| formula | symmetry | system | theory | remark | result |
|---|---|---|---|---|---|
| Fr₂AgAuCl₆ | #139 | (100) surface plane, 10.9 Å film | r²SCAN+rVV10 | - | E_vac − E_CBM 5.05 eV |
| Ta₃ReS₆Se₂ | #8 | point defect Sb_Se, 1 in 4 | HSE06+D3(BJ) | - | density of states within about 0.4 eV of the Fermi energy 0.189 states/eV per atom |
| Hf₂Zr₄TiN₇ | #8 | - | HSE06 | - | density of states within about 0.4 eV of the Fermi energy 0.291 states/eV per atom |
| LaRu₂In₂B | #123 | - | LDA | - | density of states within about 0.4 eV of the Fermi energy 0.459 states/eV per atom |
| SnZnSSe | #156 | nanosheet, 2 layers | HSE06 | - | calculated band-gap energy 1.59 eV |
| Mg4NiCu2 | R-3m | (0001) surface, 7.0 Å film | HISS | - | calculated band-gap energy 0.00 eV |
| Y₄RhAl | #216 | point defect Ge_Al, 1 in 4 | MS0 | doubtful: it includes the strain energy of another functional's geometry | substitution energy -0.37 eV |
| RuIrCuAl | #99 | (110) surface plane, 6.1 Å film | r²SCAN+D3(BJ) | - | surface energy per unit area 2.72 J/m2 |